First-principles data

We ran MACE-MPA-0 (machine-learned potential) on tetragonal Mn1 Pt2 (#141) and found that its lowest optical phonon at the zone centre (negative if imaginary) is 47.40 cm⁻¹.

We ran HSE06 on orthorhombic Co2 Mo1 Si3 Ti3 (#38) (-2% (001) biaxial strain) and found that its volume is 13.0 Å³/atom.

We ran r2SCAN on monoclinic Bi2 I1 S4 Y1 (#12) (remark: doubtful: it relaxed to a cell whose proportions differ from the given one's by over 8%) and found that its formation energy is -1.08 eV/atom.

When monoclinic Al2 Cu3 Sc1 Se6 (#5) is calculated with PET-OMat-S+D3(BJ) (machine-learned potential) (remark: without LO-TO splitting), the highest zone-center phonon frequency is 355 cm-1.